Simulation summary

Crystal & System & Functional & Remark & Activation barrier from the adsorbed reactant [eV] \\
\hline
reaction AlH3(N(CH3)3)* → AlH3* + N(CH3)3* on Al/Rh-terminated RhAl(110) precovered with 5.9 Cl per nm² & 1.01 nm² cell & RPBE//rev-vdW-DF2 & the layer rearranges into a higher form than its reference, and a lower one may exist; the barrier may be too high, as the path starts above the reactants' lowest state; only an estimate, as no saddle converged & 1.12 \\